Calculated properties

Q: What does HSE06 on r2SCAN geometries give for the 96 O atoms in In-Ga-Zn oxide (amorphous, 3:1:2 metal atomic ratio) (sample 1, generated by quenching, no defect introduced) (remark: such values missed their lab check; a learned potential made the glass)?
A: The mean size of the quadrupole coupling C_Q of ¹⁷O (over all) is 3.53 MHz, the mean size of the quadrupole coupling C_Q of ¹⁷O (over the 38 bonded to 3 metals) is 5.02 MHz and the mean size of the quadrupole coupling C_Q of ¹⁷O (over the 58 bonded to 4 metals) is 2.55 MHz.